monoclinic Rh2PbTl2O6 (C2/m, No. 12) was studied in r2SCAN meta-GGA, where its mean electron effective mass equals 0.56 m_e.
cubic TaNiLaSrO6 (F-43m, No. 216) was studied in r2SCAN+U, where its mean electron effective mass equals 39.00 m_e.
monoclinic Ag2GeF7 (C2/c, No. 15) was studied in r2SCAN meta-GGA, where its mean electron effective mass equals 49.00 m_e.
Within r2SCAN+rVV10, Bi2Ge2S5 (P-3m1) is found to have a mean electron effective mass of 0.27 m_e.
Within r2SCAN meta-GGA, rhombohedral Pb8ZnB6O18 (R-3, No. 148) is found to have a mean electron effective mass of 2.20 m_e.
Within r2SCAN+rVV10, Cs2Th2S5 (Cmce) is found to have a mean electron effective mass of 0.77 m_e.
Within r2SCAN meta-GGA, monoclinic TcAc2LiO6 (P2_1/c, No. 14) is found to have a mean electron effective mass of 6.20 m_e.
Within r2SCAN+rVV10, C16H16I2O14Zn2 (C2) is found to have a mean electron effective mass of 30.00 m_e.
Within r2SCAN+rVV10, AgInGa2Cl8 (P-3) is found to have a mean electron effective mass of 0.68 m_e.
Within r2SCAN+rVV10, monoclinic Th2PbK2Te6 (C2/m, No. 12) is found to have a mean electron effective mass of 1.30 m_e.
monoclinic MnCoKCl5 (C2/c, No. 15) was studied in r2SCAN+U+rVV10, where its mean electron effective mass equals 34.00 m_e.
Within r2SCAN meta-GGA, monoclinic BeTlKF6 (P2_1/m, No. 11) is found to have a mean electron effective mass of 0.88 m_e.
rhombohedral Au3KRb2As2 (R-3m, No. 166) was studied in r2SCAN+rVV10, where its mean electron effective mass equals 0.36 m_e.
orthorhombic Cs2C3HO3N3·2H2O (Imm2, No. 44) was studied in r2SCAN meta-GGA, where its mean electron effective mass equals 1.90 m_e.
Within r2SCAN meta-GGA, orthorhombic SnCaS3 (Pnma, No. 62) is found to have a mean electron effective mass of 0.59 m_e.
Within r2SCAN+rVV10, triclinic ordered SnSe0.5S1.5 (P-1, No. 2) is found to have a mean electron effective mass of 0.40 m_e.